{"compound": "GaBi2SbTe6", "system": "sheet", "method": "AM05", "remark": "doubtful: the cell and its end members may not have kept one structure", "mixing enthalpy ΔH_mix with respect to Bi3SbTe6 and Ga3SbTe6 in the same 2D structure [meV per atom]": 30.96}